First-principles data

crystal, system, method, remark, "Mo–N distance in the transition state, breaking bond [Å]", magnitude of the imaginary frequency at the transition state in the rigid-slab approximation [cm^-1], q_Bader(ads) at the TS [e], ZPE(TS) − ZPE(reactant state) [eV]
reaction Mo(N(CH3)2)4* → Mo(N(CH3)2)3* + N(CH3)2* on Mo(321) precovered with 7.2 C per nm², A = 1.67 nm², rev-vdW-DF2, the surface itself rearranges, 3.19, 29, -0.10, -0.04